DFT results

Calculations on the Br_{Se} defect in alpha-bismuth selenide (Wyckoff position 6c, coordinated by 3 Bi at an average distance of 2.85 Å) with HSE06 yield a minimum Br–Bi interatomic distance in charge state +1 of 3.04 angstrom and a distance of the Br atom from the lattice site, charge +1 of 0.04 angstrom.